Within WC, As1 Co1 Pt1 in F-43m, cubic (fixed CoNiAs cell) is found to have a N(E) within ~0.2 eV of EF of 0.683 states/eV per atom, a ⟨vF⟩ of 3.187 10⁵ m/s and a largest single-site spin moment (m_max) of 0.000 Bohr magnetons.